First-principles data

| Crystal | Symmetry | Case | Method | Formation energy E_f [eV] |
|---|---|---|---|---|
| H1 K1 O1 | #14 | neutral O vacancy, 24-site supercell, all Δμ = 0 relative to the elemental phases | r2SCAN+D3(BJ) | 4.0 |
| Pd12 Sn3 W1 | #123 | neutral W on the Sn site (site 2 of 2), 32-site supercell, all Δμ = 0 relative to the elemental phases | DFT (r2SCAN) | 3.1 |